Simulation summary

VMoN2 (R-3m); MACE-MPA-0 (machine-learned potential); modulus of rigidity (Hill average) 90.25 GPa; modulus of elasticity (Hill average) 241.9 GPa; C11 409.3 GPa; C12 197.8 GPa; C13 188.2 GPa; C33 323.8 GPa
CsInS2 (I4/mcm); MACE-MPA-0 (machine-learned potential); modulus of rigidity (Hill average) 11.14 GPa; modulus of elasticity (Hill average) 28.20 GPa; C11 34.40 GPa; C12 9.73 GPa; C13 3.12 GPa; C33 91.71 GPa